1. a (110) superlattice of perovskite SrTiO3 and LaScO3, 1 and 1 cation planes in turn, stress-free, space group P21: HSE06 on r2SCAN+rVV10 geometries (remark: not checked against measurements) theoretical electronic band gap 4.70 eV
2. AlMe3 adsorbed on fluorinated β-Ga2O3(010), with 2.9 terminal F and 8.7 bridging F per nm², coverage 0.73 per nm², reacted: split into AlC2H6 (on F) and CH3 (on Ga), 1 Al-C bond opened: rev-vdW-DF2//r2SCAN+rVV10 (remark: not checked against measurements; counts from the monomer, though the vapour can be largely dimers; the surface is metastable, as it has a lower form; other products may be lower) adsorption energy with surface reaction, referenced to the gas-phase molecule (exothermic negative) -3.26 eV
3. otherwise Cl-terminated Ge(001)-(2×1), reaction Ge2H6(g) → GeH3* + GeH3* (dissociative adsorption) at the two atoms of one dimer (bare Ge and bare Ge), 2.56 nm² surface cell: HSE06-D3(BJ)//r2SCAN+rVV10 (remark: not checked against measurements) E_ads before reaction (negative = bound) -1.00 eV, reaction energy with the separated reactants as the zero of energy, to the product -2.43 eV
4. t-Hf0.5Zr0.5O2:Ba (P42/nmc) with 3.12% Ba on the cation sublattice and 1.56% charge-compensating V_O on the O sublattice, coherent with the (001) plane of the polar phase at +1% biaxial strain, in its own most stable orientation, one SQS supercell (Zr16Hf15BaO63): r2SCAN (remark: not checked against measurements; the tetragonal cell is distorted, and is tetragonal only on average) shortest lattice parameter of the pseudocubic cell 5.105 angstrom, intermediate-length cell edge in the pseudocubic setting 5.122 angstrom, long-axis lattice parameter of the pseudocubic cell 5.341 angstrom
5. SiH3OCH(CH2N(CH3)2)(CH3) adsorbed on Ni/Si-terminated NiSi(010) (axes b < a < c): rev-vdW-DF2 shortest N-Si distance (adsorbate N, surface Si) 2.19 angstrom, shortest O-Si distance (adsorbate O, surface Si) 1.96 angstrom, shortest Si-Ni distance (adsorbate Si, surface Ni) 2.18 angstrom, nearest-neighbor distance from adsorbate Si to surface Si 2.85 angstrom, shortest H-Ni distance (adsorbate H, surface Ni) 1.60 angstrom, intra-adsorbate C–C bond length 1.52 angstrom
6. TiCp2Cl2 adsorbed on hydroxylated α-Al2O3(0001), with 15.3 bridging OH per nm², adsorbed without dissociation, 0.73/nm²: RPBE-D3//r2SCAN+rVV10 (remark: not checked against measurements) adsorbate binding energy Eb (more negative = stronger binding) -1.02 eV
7. amorphous oxide of In and Ga in the atomic ratio 2:1, H atom (neighbours In at 1.83 Å (which has 4 O), In at 1.98 Å (5 O); nearest O at 2.64 and 2.66 Å) at an O vacancy holding one H (charge +1; as H on metal; the missing O was bonded to 2 In and 1 Ga; nearest metals Ga at 1.9 Å, In at 2.0 Å, In at 2.1 Å, Ga at 3.4 Å and In at 3.6 Å): HSE06 on r2SCAN geometries (remark: such values missed their lab check, which had only other elements; a learned potential made the glass) ²H NMR quadrupolar coupling parameter C_Q 0.074 MHz, EFG asymmetry parameter η 0.11
8. CH3C(N)NC* dissociation into CH3CN* and CN* on the Al/Co-terminated CoAl(110) surface: harmonic transition-state theory on RPBE//rev-vdW-DF2 base-10 logarithm of the per-site reverse rate constant in s⁻¹ at 300 °C and unit coverages 1.9
9. missing oxygen atom in amorphous In-Zn oxide with an In-to-Zn atomic ratio of 1:5, EF at the CBM, referenced to ½O2: HISS (remark: a learned potential made the glass; not checked against measurements) standard deviation of the formation energy over sites, charge state +2 0.66 eV
10. nickel solute at the Σ5 (310)[001] coincidence-site-lattice symmetric tilt boundary in bcc molybdenum, one solute per 0.78 nm² of GB, occupying the most loosely packed Mo site: r2SCAN (remark: this method missed its lab check) segregation energy relative to a substitutional site in bulk Mo (negative = favorable segregation) -0.46 eV
11. phenol adsorbed on bare Si(100), with buckled dimers (p(2×2)), adsorbed without dissociation, 0.85/nm²: r2SCAN+rVV10 (remark: this method missed its lab check) adsorbate binding energy Eb (more negative = stronger binding) -1.67 eV
12. a-TiO2 slab with 4.1 surface OH per nm², methoxo(methyl)bis(methylcyclopentadienyl)hafnium adsorbed, 1.46 nm² supercell: ωB97M-V//r2SCAN+rVV10 (remark: not checked against measurements; one patch of a glass that a learned potential made) ΔE_ads for the molecularly adsorbed state (negative = stable) -1.75 eV